First-principles data

When MgSn2S3 (P-3m1, No. 164) is calculated with DFT (PBEsol), the lowest optical phonon frequency at Γ (imaginary shown as negative) is 63.73 cm-1.
When Ag2TiCl6 (R-3, No. 148) (with the lattice vectors of Ag2ZrCl6) is calculated with DFT (r2SCAN), the lowest optical phonon frequency at Γ (imaginary shown as negative) is 30.75 cm-1, the mean clamped-ion dielectric constant is 4.552 and the n_∞ (orientational average) is 2.133.